DFT results

SrPtAl$_{2}$Si (space group Fmm2)
functional: SG4
N(E) within ~0.4 eV of E$_{F}$: 0.352 states/eV per atom

LiYbCu$_{2}$P$_{2}$ (space group P$\bar{3}$m1)
functional: r2SCAN
remark: doubtful
N(E) within ~0.4 eV of E$_{F}$: 1.871 states/eV per atom